Computed values

[rev-vdW-DF2] amorphous SiO2 with 4.1 OH per nm², band of the Ru-C stretch of CH bonded to two C and Ru (the higher in wavenumber of 2 such; 2 modes per cell) at the reacting site before the step O-H* + O-Ru(EtCp)* → (O)2Ru* + EtCpH (earlier: Ru(EtCp)(dmpd) binds at O-H and loses dmpd as Hdmpd; dmpd = 2,4-dimethylpentadienyl), 1.5 nm² cell (remark: one small patch, and a learned potential made the glass): mean bond length ⟨r⟩ of the stretching bonds = 2.104 Å